Computed values

At the DD-PBE0 on HSE06 geometries level, Rh on In's site in bixbyite In2O3 (space group Ia-3) (charge +2, spin 1, on the In site with 6 O at a mean 2.18 Å, about Ci symmetry, nucleus: In with 6 O at 2.10 to 2.27 Å, 3.87 Å from the atom with the most spin, mean of 2 alike) (remark: the isotropic part lacks core polarization) shows a Fermi contact hyperfine parameter a of ¹¹⁵In of -20.6 MHz and a b(¹¹⁵In) (A∥ = a + 2b) of 1.15 MHz.